Compound  Symmetry  System  Theory  Remark  a_iso(¹¹⁹Sn) [MHz]  Anisotropic part (A∥ − a)/2 of the ¹¹⁹Sn hyperfine interaction [MHz]
rutile SnO2  P42/mnm  Y on Sn's site, charge +1, spin 1, about C2v symmetry, nucleus: Sn with 6 O at 2.06 to 2.07 Å, 3.7 Å from the atom with the most spin, mean of 2 alike  r²SCAN on HSE06 geometries  the isotropic part lacks core polarization  12.0  -0.22